Calculated properties

| crystal | symmetry | system | theory | remark | result |
|---|---|---|---|---|---|
| bare (110) face of molybdenum | - | reaction aniline → NHPh* + H* (by N-H scission), 1.12 nm² surface unit cell | r2SCAN+rVV10 | - | N-H distance at the transition state (a bond that the reaction breaks) 1.40 Å; lower bound on the transition state's imaginary frequency 1365 cm-1; zero-point correction to the transition-state energy (relative to the separated reactants) -0.28 eV |
| amorphous SiO2 with 4.1 OH per nm² | - | etch step (*O)3SiF + PF5(g) → (*O)2SiF2 + *OPF4 (PF5 breaking the Si-O back bond), at the Si that starts bonded to F at 1.56, O at 1.61, O at 1.62 and O at 1.63 Å, whose 1.61 Å bond breaks, 1.45 nm² cell | transition-state theory on rev-vdW-DF2//r2SCAN+rVV10 | r2SCAN+rVV10 missed its lab check on barriers; one patch of a glass that a learned potential made; one site of one small amorphous model; the surface is metastable, as it has a lower form | log10 of the rate of crossing the barrier in s⁻¹ (from the gas at 1 Torr, per free site, 25 °C) -11.5; log10 of the rate of crossing the barrier in s⁻¹ (from the gas at 1 Torr, per free site, 250 °C) -6.8; log10 of the rate of crossing the barrier in s⁻¹ (from the gas at 1 Torr, per free site, 600 °C) -4.0; log10 of the rate constant of crossing the barrier in s⁻¹ (from the adsorbed state, 25 °C) -10.0; log10 of the rate constant of crossing the barrier in s⁻¹ (from the adsorbed state, 250 °C) -1.3; log10 of the rate constant of crossing the barrier in s⁻¹ (from the adsorbed state, 600 °C) 3.4 |
| amorphous In-Ga-O with In:Ga = 1:2 | - | Ga atom (bonded to 5 O; 3.84 Å from the defect) at an O vacancy (charge 0; the missing O was bonded to 1 In and 2 Ga; nearest metals Ga at 1.6 Å, Ga at 1.7 Å, In at 2.2 Å, In at 3.3 Å and Ga at 3.5 Å) | r²SCAN | not checked against measurements; a learned potential made the glass; with the core hole its sign may differ | initial-state Ga 1s binding-energy shift (relative to its element's mean in the defect-free film) 0.09 eV; initial-state Ga 1s binding-energy shift (relative to the same atom without the defect) 0.09 eV |
| reaction cyclo[CCCHCHCH]* → CHCHCCCH* on Co/Si-terminated CoSi(100) precovered with 16.2 Si per nm² | - | 1.17 nm² surface supercell | r2SCAN+rVV10//rev-vdW-DF2 | the same calculation in rev-vdW-DF2 missed its lab check on clean surfaces' barriers; the surface itself rearranges; the layer rearranges into a lower form than its reference; an adsorbed state may be short-lived; the barrier may be far too high, as the path may not begin at the reactant's lowest pose; the layer is metastable; the slab's lower magnetic state isn't used | reverse activation barrier from the adsorbed product 1.66 eV |
| amorphous 3:2:1 indium-gallium-zinc oxide | - | Ga atom (bonded to 5 O; 2.35 Å from the defect) at interstitial H (charge -1; as a hydroxyl; nearest metals Ga at 2.3 Å, Zn at 2.5 Å, Ga at 2.6 Å, In at 2.8 Å and In at 2.8 Å) | HSE06 on r2SCAN geometries | such values missed their lab check; a learned potential made the glass; metals trap two of the electrons, and in HSE06 such forms are almost never as stable as charge +1; includes a lasting rearrangement of the glass | quadrupole coupling C_Q of ⁷¹Ga -4.7 MHz |
| amorphous In-Ga-O with In:Ga = 3:1 | - | O atom (bonded to 4 In at 2.13 to 2.29 Å), quenched structure 2, no defects | r²SCAN | such values missed their lab check; a learned potential made the glass | quadrupole coupling C_Q of ¹⁷O -2.56 MHz; field-gradient asymmetry η 0.60 |
| 4H-silicon carbide | P6$_3$mc | O$_{i}$ center, lowest-energy structure taken separately for each charge | HSE06 | not checked against measurements | transition level above valence band (+1/0) 0.43 eV; pressure coefficient of the transition level's height above the valence band (+1/0) -1 meV/GPa; pressure coefficient of the transition level's depth below the conduction band (+1/0) 3 meV/GPa |
| 2H-WSe2 (P63/mmc) with Ta on 4.17% of the W sites (6.7×10²⁰ cm⁻³) | - | bulk layered crystal, periodic array of neutral dopants, at the undoped r2SCAN+rVV10 lattice, no spin-orbit coupling | TASK on r2SCAN+rVV10 geometries | the same calculation in HSE06 missed its lab check; the sampled k-points may miss some valleys | optical effective mass (undoped host with as many holes in jellium) 0.817 m_e; unscreened plasma energy (undoped host with as many holes in jellium) 1.06 eV |
| amorphous phase of InGaZnO$_4$ (3 K/ps quench) | - | O atom (bonded to 2 In and 1 Ga; 2.82 Å from the defect) at an O vacancy holding one H (charge -1; as H on metal; the missing O was bonded to 1 Ga and 2 Zn; nearest metals Ga at 1.8 Å, Zn at 2.0 Å, Zn at 2.7 Å, Ga at 3.0 Å and Ga at 3.3 Å) | r²SCAN | not checked against measurements; a learned potential made the glass; metals trap two of the electrons, and in HSE06 such forms are almost never as stable as charge +1; includes a lasting rearrangement of the glass; without the cell's charged background, about 0.2 eV higher per unit of positive charge; with the core hole its sign may differ | initial-state O 1s binding-energy shift (relative to its element's mean in the defect-free film) 0.02 eV; initial-state O 1s binding-energy shift (relative to the same atom without the defect) 0.03 eV |
| AsGaIn≡As• centre near the interface of Al$_2$O$_3$ on As-terminated In$_{0.5}$Ga$_{0.5}$As(001) | - | 1.4 Å into the In0.5Ga0.5As from interface 2, the lower As-terminated (001) face of In0.5Ga0.5As against Al2O3, total charge 0, reaction: among the atoms of As• + H2O, a step that breaks O-H and forms As-H | LC-ωPBE | one path at one site in one model; not checked against measurements | energy of the final state relative to the neutral dangling bond alone and H2O in the gas -1.03 eV |
| aqueous [Sr(C$_2$H$_6$O$_7$P$_2$)(H$_2$O)$_5$] complex | - | square antiprismatic, singlet, ligand bound by 1 alcohol OH and 2 phosphoryl O, protonated at coordinated alcohol O and phosphoryl O ×2; ligand, in any protonation state: 1-hydroxyethane-1,1-diphosphonate | B3LYP-D4/C-PCM with no outer waters | - | shortest bond length from Sr to the ligand's phosphoryl O 2.558 Å; longest bond length from Sr to the ligand's phosphoryl O 2.583 Å; bond length from Sr to the ligand's alcohol OH 2.689 Å; shortest bond length from Sr to water 2.604 Å; longest bond length from Sr to water 2.704 Å |
| an isolated pair of neutral Ne and Sr atoms | - | lowest electronic state found, head-on collision, by centre-of-mass energy | scalar-relativistic MP2 | not checked against measurements | distance of closest approach (at 1000 eV) 0.4612 Å; distance of closest approach (at 3000 eV) 0.301 Å |
| adsorbate-free Cu (111) facet | - | surface Cu atom (bonded to 9 Cu, and to O of the adsorbate; level with the adsorbate-free surface's top heavy atom) beside reacted POCl3 (split into Cl2OP (on Cu) and Cl (on Cu)), adsorbate coverage of 1.14 per nm² | RPBE ΔSCF on r2SCAN+rVV10 geometries | its lab check passed, but had no case like this; other products may be lower | core-level Cu 2p3/2 binding energy (from the Fermi level, calibrated to one measured line) 932.51 eV; core-level Cu 2p3/2 binding-energy shift (relative to the substrate's own line) -0.30 eV |
| the gas-phase dissociative electron attachment e⁻ + Nb(OH)3 → Nb(OH)2⁻ + OH | - | - | CCSD(T)//ωB97X-D3(BJ) | not checked against measurements; a ground state's spin is unsure; spin-contaminated | thermochemical threshold energy at 0 K 4.09 eV |
| Al-doped tetragonal (P42/nmc) HfO$_2$ with Al on 6.25% of cation sites and compensating vacancies on 1.56% of O sites | - | in-plane lattice fixed to the polar phase's (111) plane at 0% biaxial strain, most stable orientation of this phase, one Hf$_{30}$Al$_2$O$_{63}$ special quasirandom structure | r2SCAN+rVV10 | the tetragonal cell is distorted, and is tetragonal only on average | volume per cation site 33.08 Å³; mean in-plane stress (positive if tensile) 1.2 GPa |
| gas-phase reaction Ti(N(CH3)2)4 + SiH(NH2)3 → TiH(N(CH3)2)3 + Si(NH2)3(N(CH3)2) | - | second reactant: a molecular model of a hydride on nitride; surface modeled: silicon nitride | ωB97M-V//ωB97X-D3(BJ) | not checked against measurements | reaction enthalpy at 298 K 18.6 kJ/mol; Gibbs energy of reaction at 100 °C and 1 bar 22.4 kJ/mol; Gibbs energy of reaction at 200 °C and 1 bar 22.7 kJ/mol; Gibbs energy of reaction at 300 °C and 1 bar 22.7 kJ/mol; Gibbs energy of reaction at 400 °C and 1 bar 22.7 kJ/mol |